Computed values

At the rev-vdW-DF2 level, BiGaSn (I4mm, #107) (+1% equibiaxial strain in (100)) shows a near-Fermi-level density of states (DOS, window half-width ≈ 0.2 eV) of 0.524 states/eV per atom and an average band velocity magnitude at E$_F$ of 10.48 10⁵ m/s.
At the HSE06 level, CoCr$_2$Ge (P4/mmm, #123) shows a near-Fermi-level density of states (DOS, window half-width ≈ 0.2 eV) of 0.503 states/eV per atom and an average band velocity magnitude at E$_F$ of 3.779 10⁵ m/s.
According to WC, Ti2O (P42/mnm) (on the lattice of Zr2O) has a near-Fermi-level density of states (DOS, window half-width ≈ 0.2 eV) of 0.961 states/eV per atom.
At the N12-SX level, Pt$_3$Te$_2$ (R32, #155) (+1.5% equibiaxial strain in (11-20)) shows a near-Fermi-level density of states (DOS, window half-width ≈ 0.2 eV) of 0.253 states/eV per atom.
At the HSE06 level, MoPtSe$_6$Sn (P3m1, #156) shows a near-Fermi-level density of states (DOS, window half-width ≈ 0.2 eV) of 0.073 states/eV per atom.
According to PBEsol, BaYPdNiO₅ (P4mm) (constrained to the BaYCuNiO₅ lattice) has a near-Fermi-level density of states (DOS, window half-width ≈ 0.2 eV) of 0.263 states/eV per atom.
According to rMS-RPBEl, Au2In2Bi (P-3m1) (on the lattice of Au2In2Sb) (remark: doubtful: the k-mesh, or the interpolation on it, may be too coarse) has a near-Fermi-level density of states (DOS, window half-width ≈ 0.2 eV) of 0.382 states/eV per atom.
At the PBEsol level, MnMoVW (P4$_2$/mmc, #131) shows a near-Fermi-level density of states (DOS, window half-width ≈ 0.2 eV) of 0.490 states/eV per atom.
At the r2SCAN+rVV10 level, PbW$_3$ (Pm-3n, #223) (+1% equibiaxial strain in (111)) shows a near-Fermi-level density of states (DOS, window half-width ≈ 0.2 eV) of 0.561 states/eV per atom, an energy relative to the unstrained structure of 3.275 meV atom⁻¹ and a mean in-plane stress σ$_∥$ (positive = tensile) of 3.014 GPa.
According to HSE12, Ba₂HfNbO₆ (Fm3̄m) has a near-Fermi-level density of states (DOS, window half-width ≈ 0.2 eV) of 0.170 states/eV per atom.
According to MVS, MgLaNi2Ga2 (P-3m1) has a near-Fermi-level density of states (DOS, window half-width ≈ 0.2 eV) of 0.581 states/eV per atom.
According to HLE17, Y2Ni4In3 (P-3m1) (on the lattice of Y2Pd4In3) has a near-Fermi-level density of states (DOS, window half-width ≈ 0.2 eV) of 0.718 states/eV per atom.
According to r²SCAN, AgSbSn$_2$ (P4/mmm, #123) has a near-Fermi-level density of states (DOS, window half-width ≈ 0.2 eV) of 0.473 states/eV per atom and an average band velocity magnitude at E$_F$ of 10.58 10⁵ m/s.
At the MS0 level, AsS$_2$ (P6$_3$/mmc, #194) shows a near-Fermi-level density of states (DOS, window half-width ≈ 0.2 eV) of 0.550 states/eV per atom.
At the LDA level, BaGe$_4$Ni$_2$SrZn$_2$ (C222, #21) shows a near-Fermi-level density of states (DOS, window half-width ≈ 0.2 eV) of 0.494 states/eV per atom.
According to mBEEF, Fe$_2$IrPt$_3$Rh$_3$ (Cm, #8) (remark: not the ground state) has a near-Fermi-level density of states (DOS, window half-width ≈ 0.2 eV) of 1.036 states/eV per atom, a spin polarization near E$_F$ of 0.41 % and a largest on-site spin moment of 3.315 Bohr magnetons.
At the HSE06 level, Cu$_2$Fe$_3$Ni$_3$ (Cmmm, #65) shows a near-Fermi-level density of states (DOS, window half-width ≈ 0.2 eV) of 0.291 states/eV per atom, a spin polarization near E$_F$ of -29.11 % and a largest on-site spin moment of 3.322 Bohr magnetons.
According to PBEsol, BCeIr$_3$ (Pm-3m, #221) (remark: doubtful: the average over energy may be far from the value at the Fermi level itself, and can even change the other way) has a near-Fermi-level density of states (DOS, window half-width ≈ 0.2 eV) of 1.689 states/eV per atom.
According to HSE06, AsBiSc$_2$ (P4/mmm, #123) has a near-Fermi-level density of states (DOS, window half-width ≈ 0.2 eV) of 0.081 states/eV per atom.
At the r²SCAN level, InMg$_2$N (R-3m, #166) shows a near-Fermi-level density of states (DOS, window half-width ≈ 0.2 eV) of 0.201 states/eV per atom and an average band velocity magnitude at E$_F$ of 7.222 10⁵ m/s.
According to rVV10+SOC, NbCoSe2 (P-4m2) (+2.4% biaxial strain in the (001) plane) has a near-Fermi-level density of states (DOS, window half-width ≈ 0.2 eV) of 0.807 states/eV per atom, a largest on-site spin moment of 0.804 Bohr magnetons and a magnitude of the largest atomic orbital magnetic moment of 0.033 Bohr magnetons.
At the PBEsol level, Ba$_2$F$_6$Pd (I4/mmm, #139) (remark: doubtful: a missing or small moment may come from starting with too little spin, or none) shows a near-Fermi-level density of states (DOS, window half-width ≈ 0.2 eV) of 0.156 states/eV per atom.
According to HSE06, Br$_6$Rb$_2$U (Fm-3m, #225) (remark: doubtful) has a near-Fermi-level density of states (DOS, window half-width ≈ 0.2 eV) of 0.912 states/eV per atom and a spin polarization near E$_F$ of 100 %.
According to BLYP, Cu$_7$Rh$_2$ (P-31m, #162) has a near-Fermi-level density of states (DOS, window half-width ≈ 0.2 eV) of 0.477 states/eV per atom.